First-principles data

CoNi [Cm] by r²SCAN -> nearest neighbours (Co–Co) 2.44 Å, nearest neighbours (Ni–Ni) 2.45 Å
Sr2CoPN [#11] by r2SCAN shifted to the HSE06 gap -> refractive index at 589 nm (along c) 2.74, refractive index at 589 nm (perpendicular to the bc plane) 3.27, refractive index at 589 nm (along b) 5.32
Pt3TeO8 [#186] by r²SCAN -> electrons per atom (filled shells, Pt 5d) 7.6, band centre from the valence band top (filled shells, Pt 5d) -4.84 eV, electrons per atom (filled shells, Te 5s) 1.6, band centre from the valence band top (filled shells, Te 5s) -10.08 eV, electrons per atom (filled shells, Te 5p) 1.8, band centre from the valence band top (filled shells, Te 5p) -6.45 eV
Sc6MgAl5 [#65] by r²SCAN -> unscreened plasma energy of free electrons 3.14 eV, least unscreened plasma energy over polarisations 2.90 eV, lowest plasmon 14.16 eV, plasmonic quality −ε1/ε2 at 633 nm 0.08, sunlight absorbed by an opaque piece 44 %, daylight through a 10 nm film 19 %